{"formula": "ZrPdHg2", "sg": "P4/mmm", "xc": "AM05", "remark": "doubtful", "average electron speed at the Fermi level [10⁵ m/s]": 3.687}
{"formula": "anti-CdI2-type Ta2C", "case": "+1.12% shear strain between [1-100] and [0001]", "xc": "MS2", "remark": "doubtful", "average electron speed at the Fermi level [10⁵ m/s]": 4.301}